Q: What does r2SCAN meta-GGA give for a free-standing 1.24 nm thick (100) film of Nb3Al (space group Pm-3n) (9 atomic layers, both faces Al/Nb-terminated, 300 K, current along the less conductive in-plane <100> axis) (remark: not checked against measurements; magnetic here, unlike the bulk, perhaps spuriously; functionals differ widely on its moments)?
A: The ballistic conductance divided by width (Gb/W) is 7.82 G₀/nm, the ballistic conductance per unit cross-sectional area is 0.490 ×10¹⁵ S/m², the ballistic conductance per area normalized to the bulk value is 0.508, the ratio of electrical conductivity to that of the bulk for a common constant relaxation time is 0.429 and the majority-spin ballistic conductance fraction G_maj/(G_maj + G_min) is 57 %.

Q: What does harmonic transition-state theory on rev-vdW-DF2 give for the reaction SiCH3* → CH3* + Si* on Mo/Si-terminated tetragonal MoSi2(110) (remark: this method missed its lab check on barriers)?
A: The decadic logarithm of the forward rate coefficient in s⁻¹ at 200 °C is 1.3, the decadic logarithm of the forward rate coefficient in s⁻¹ at 300 °C is 3.2, the decadic logarithm of the forward rate coefficient in s⁻¹ at 400 °C is 4.5 and the log10(k_rev/s⁻¹) at 300 °C, per site at unit coverages is 8.1.

Task: estimate the optB86b-vdW on r2SCAN geometries result for dissolved La in Re (space group P63/mmc) (remark: the same calculation in r2SCAN missed its lab check on differences between solutes; may not be converged with the cell's size; this route is in doubt).
Answer: equilibrium vacancy-mechanism diffusion activation energy Q, measured from its lowest-energy site 4.01 eV

Task: estimate the ωB97M-V//ωB97X-D3(BJ) result for the RC of the gas-phase abstraction step O + Al(N(CH3)2)3 → OH + Al(CH3NCH2)(N(CH3)2)2 (triplet state) (remark: not checked against measurements).
Answer: 298 K enthalpy referenced to the isolated reactants -207.9 kJ mol⁻¹

Q: What does HSE06 hybrid DFT give for Ag_Al in corundum (aluminium oxide) (charge +1, spin 1/2, about C1 symmetry, nucleus: O with 3 Al at 1.85 to 1.99 Å and 1 Ag at 2.12 Å, 2.12 Å from the atom with the most spin)?
A: The isotropic ¹⁷O HFCC is -55.6 MHz, the ¹⁷O anisotropic HFCC A_aniso (A∥ = A_iso + 2A_aniso) is -41.6 MHz, the net unpaired spin inside the atomic Voronoi polyhedron is 0.238 electrons, the net s-electron spin within the atom's projector augmented-wave sphere is 0.008 electrons and the atomic p spin population ρp (PAW sphere) is 0.211 electrons.

Q: What does ωB97M-V/SMD//B3LYP-D4 give for the intermediate in the aqueous cleavage of the Si-H bond of SiH(SiH3)2-H (a cluster model of silicon) by F⁻ (6 further explicit waters, etchant at 1 mol/L, associative path; at this point: adduct)?
A: The Si-H Wiberg bond order (bond to the leaving group) is 0.91, the IAO net charge q(Si) of the central atom is 0.46 e, the partial charge on the leaving hydrogen from intrinsic atomic orbital analysis is -0.17 e and the Si-F Wiberg bond order (new bond) is 0.23.

Q: What does DD-r2SCAN give for the (Mg_C–S_C) defect complex in cubic carbon (space group Fd-3m, no. 227) (ground-state configuration in each charge state)?
A: The relaxation volume of the defect with charge 0 is 16.1 Å3, the dE_f/dε for biaxial strain in the (001) plane, tension positive, q = 0 is -843 meV/%, the minimum ∂E_form/∂ε over orientations, uniaxial tension along [110] with lateral relaxation, charge state 0 is -538 meV/% and the rate of change of the formation energy with uniaxial-stress tensile strain along [110], q = 0, highest value over orientations is -296 meV/%.

Task: estimate the LAK with a full core hole on r2SCAN geometries result for an O atom (of a hydroxyl; neighbours In at 2.11 Å (which has 5 O), In at 2.28 Å (6 O); H at 0.994 Å; 0.99 Å from the defect) at interstitial H (charge +1; as a hydroxyl; nearest metals Zn at 2.5 Å, In at 2.6 Å, In at 2.6 Å, Zn at 2.7 Å and In at 2.8 Å) in a-InZnO (In:Zn = 2:1) (remark: such values missed their lab check; a learned potential made the glass).
Answer: ΔE_onset (O K-edge XAS, relative to the same atom without the defect) 2.09 eV and shift in the center of gravity of the O K-edge absorption relative to the same atom without the defect 1.08 eV

Task: estimate the LAK ΔSCF on r2SCAN geometries result for an O atom (neighbours Ga at 1.88 Å (which has 5 O), Ga at 1.91 Å (6 O), Ga at 1.93 Å (4 O), Ga at 2.32 Å (5 O); 2.46 Å from the defect) at interstitial H (charge -1; as H on metal; nearest metals Ga at 1.6 Å, Ga at 2.8 Å, Ga at 2.9 Å, Ga at 3.0 Å and Ga at 3.2 Å) in non-crystalline Ga2O3 (remark: not checked against measurements; a learned potential made the glass; usually not the lowest form at this charge; without the cell's charged background, about 0.2 eV higher per unit of positive charge).
Answer: XPS chemical shift ΔEb of the O 1s level relative to its mean in the defect-free film 0.02 eV

Q: What does HSE06 ΔSCF on r2SCAN+rVV10 geometries give for a C atom (in C2H6N; bonded to 3 H and N; one of 2 alike) of the adsorbed product of the step ZrCp(NMe2)3 → Zr(C5H5)(NMe2)2* + NMe2* on clean (-111) face of HfO2 in the monoclinic phase (adsorbed at a surface density of 0.76 × 10¹⁴ per cm²) (remark: its lab check passed, but had no case like this; the product may have lower forms)?
A: The C 1s binding energy (referenced to the vacuum level of the adsorbate-free surface, calibrated to one measured line) is 290.30 eV.

Q: What does RPBE at r2SCAN's lattice give for the (La_Zr–P_Si) defect complex in tetragonal zirconium orthosilicate (space group I4_1/amd, no. 141) (charge -2, C1 symmetry, atom: the defect's P, with 3 O and 1 Si as neighbours)?
A: The highest single-atom vibrational wavenumber with all other atoms frozen is 720 1/cm.

Task: estimate the r2SCAN molecular dynamics result for the recoil ejection of Ru from the surface of Ru(0001), with a quarter layer of O in hcp hollows (2×2) (kick along the outward normal to the Ru atom, which has 9 Ru-Ru bonds to the surface and lies 1.23 Å below the highest atom, 1.01 nm² cell at 0 K, one trajectory after a recoil of 8.108 eV).
Answer: backward pull on the Ru atom 142.87 fs into the trajectory 0.63 eV/Å and backward pull on the Ru atom 181.87 fs into the trajectory 0.28 eV/Å